First-principles data

MEAM (force field) predicts that 3C-silicon carbide (space group F-43m) (biaxially strained by +2% in the (111) plane) has a strain-induced change in total energy of 11.42 meV atom⁻¹ and a mean in-plane stress (negative in compression) of 8.644 GPa. HSE06 hybrid DFT gives GaIn<sub>4</sub>AsSb<sub>4</sub> (space group R3m) (+1.5% [0001] uniaxial strain) a density of states within about 0.2 eV of the Fermi energy of 0.034 states/eV per atom. LAK gives Fe3PtSi4 (space group R3) a max. atomic spin moment m<sub>s</sub> of 0.906 μB. r2SCAN+D3(BJ) gives MgSn<sub>5</sub>O<sub>6</sub> (space group P4mm) (biaxially strained by -1% in the (001) plane) a lattice parameter a of 3.782 Å, a lattice parameter c of 14.35 Å, a crystallographic density D<sub>x</sub> of 5.776 g/cm3, a mean nearest-neighbour distance of 2.143 Å, a minimum first-shell distance around Mg of 1.951 Å and a distance from magnesium to the furthest atom in its first coordination sphere of 1.951 Å. rMS-RPBEl gives GeSi<sub>3</sub>C<sub>3</sub>Sn (space group P3m1) (-1% [0001] uniaxial strain) a V/N of 14.1 Å³ per atom. PBEsol+D3(BJ) gives AgCu<sub>2</sub>I<sub>4</sub> (space group P-42m) a density of states within about 0.2 eV of the Fermi energy of 0.819 states/eV per atom. MACE-MPA-0 (machine-learned potential) predicts that Cu<sub>2</sub>NiSiSe<sub>4</sub> (space group Pmn2<sub>1</sub>) has a V/N of 20.7 Å³ per atom. PET-OMat-S (machine-learned potential) predicts that Hg<sub>3</sub>Zn<sub>4</sub>Te<sub>7</sub> (space group R3m) (R3m chemical order, 43% hetero-pairs) has a lowest zone-centre optic mode frequency (negative when imaginary) of 16.30 1/cm. GAM predicts that CsMg<sub>3</sub>ZnPAs<sub>2</sub> (space group Pmm2) ((010) biaxial strain, ε<sub>∥</sub> = -1.5%, ε<sub>⊥</sub> = 0) (remark: doubtful) has a harmonic mean of the directional hole effective masses of 0.418 m0. HSE06+D3 gives Pb<sub>4</sub>H<sub>6</sub>Cl<sub>10</sub>Si<sub>4</sub> (space group P-1) (P = 1.5 GPa) a calculated band gap E<sub>g</sub> of 2.92 eV. DFT (PBEsol) gives Nb4Pt2In5 (space group P2/m) a V/N of 18.6 Å³ per atom. r2SCAN+D3(BJ) predicts that ordered In<sub>0.5</sub>Ga<sub>0.5</sub>F<sub>3</sub> (space group R-3) (remark: doubtful) has a harmonic mean of the directional hole effective masses of 3.097 m0.